monoclinic calcium hafnium zirconium phosphide (Ca2HfZrP4) (P2/m), keeping the Sr2HfZrP4 lattice | DFT-PBEsol | lowest zone-centre optic mode frequency (negative when imaginary) 76.41 cm-1
cubic Ti-Mo-Ni-Al compound TiMoNiAl (F-43m) | DFT (r2SCAN) | volume 14 Å^3/atom
orthorhombic SnHg3STe3 (Pmm2) | DFT (r2SCAN) | volume 28 Å^3/atom
monoclinic Ba2Bi2O2S3 (C2/m) | optB88-vdW | electron effective mass 0.45 m0